DFT results

* Ca$_{2}$Zn$_{16}$Al [R3m, rhombohedral], (10-11) surface: r2SCAN meta-GGA (remark: on the CaZn2 side of (10−11), next to Al, Ca and Zn) E$_{a}$(N$_{2}$* dissociation, r2SCAN) 2.07 eV, E$_{a}$(N$_{2}$(g) dissociative adsorption, r2SCAN) 1.79 eV, r2SCAN dissociative adsorption energy of N$_{2}$ (adjacent fragments) -0.40 eV, r2SCAN transition-state energy for N$_{2}$ dissociation 1.790 eV
* SrInAs [Pnma, orthorhombic], (001) surface: r2SCAN meta-GGA (remark: on (001), next to As, In and Sr) E$_{a}$(N$_{2}$* dissociation, r2SCAN) 3.55 eV, E$_{a}$(N$_{2}$(g) dissociative adsorption, r2SCAN) 3.31 eV, r2SCAN dissociative adsorption energy of N$_{2}$ (adjacent fragments) 1.74 eV, r2SCAN transition-state energy for N$_{2}$ dissociation 3.314 eV
* ScRh4Si2 [Pnma], (410) surface: r2SCAN meta-GGA (remark: on (410), next to Rh and Sc) E$_{a}$(N$_{2}$* dissociation, r2SCAN) 2.16 eV, E$_{a}$(N$_{2}$(g) dissociative adsorption, r2SCAN) 1.16 eV, r2SCAN dissociative adsorption energy of N$_{2}$ (adjacent fragments) -0.41 eV, r2SCAN transition-state energy for N$_{2}$ dissociation 1.160 eV
* Hf3CuO [Cmcm], (010) surface: r2SCAN meta-GGA (remark: on (010), next to Cu and Hf) E$_{a}$(N$_{2}$* dissociation, r2SCAN) 0.09 eV, r2SCAN transition-state energy for N$_{2}$ dissociation -3.288 eV
* Ru$_{5}$ZnSi$_{4}$ [P4/mmm, tetragonal], (001) surface: r2SCAN meta-GGA (remark: on the Ru side of (001), next to Ru) E$_{a}$(N$_{2}$* dissociation, r2SCAN) 1.86 eV, E$_{a}$(N$_{2}$(g) dissociative adsorption, r2SCAN) 0.68 eV, r2SCAN dissociative adsorption energy of N$_{2}$ (adjacent fragments) 0.15 eV, r2SCAN transition-state energy for N$_{2}$ dissociation 0.679 eV
* BaAu2 [P6/mmm], (10-11) surface: r2SCAN meta-GGA (remark: on (10−11), next to Au and Ba) E$_{a}$(N$_{2}$* dissociation, r2SCAN) 5.05 eV, E$_{a}$(N$_{2}$(g) dissociative adsorption, r2SCAN) 4.90 eV, r2SCAN dissociative adsorption energy of N$_{2}$ (adjacent fragments) 4.46 eV, r2SCAN transition-state energy for N$_{2}$ dissociation 4.902 eV
* Fe4Pt [I4/m], (100) surface: r2SCAN meta-GGA (remark: on (100), next to Fe) E$_{a}$(N$_{2}$* dissociation, r2SCAN) 1.31 eV, E$_{a}$(N$_{2}$(g) dissociative adsorption, r2SCAN) 0.78 eV, r2SCAN transition-state energy for N$_{2}$ dissociation 0.779 eV
* Ba$_{3}$Al$_{5}$ [P6$_{3}$/mmc, hexagonal], (0001) surface: r2SCAN meta-GGA (remark: on (0001), next to Al and Ba) E$_{a}$(N$_{2}$* dissociation, r2SCAN) 0.31 eV